Formula, Case, Functional, Remark, Transition level above valence band (-1/-2) [eV], Transition level below conduction band (-1/-2) [eV]
B-type dysprosium oxide, "vacancy on the oxygen sublattice (V(O)), Wyckoff position 4i (0.03, 0, 0.66)", HSE06, 4f levels left out, 5.37, 0.19